Calculated properties

Formula & Symmetry & Functional & Remark & Energy of mixing ΔE_mix (reference states: Ru2NiAl2 and Ru2PdAl2, both in space group I4mm) [meV/atom] \\
\hline
orthorhombic Al4PdNiRu4 & Amm2 & AM05 & doubtful: the cell and its end members may not have kept one structure & 18.08 \\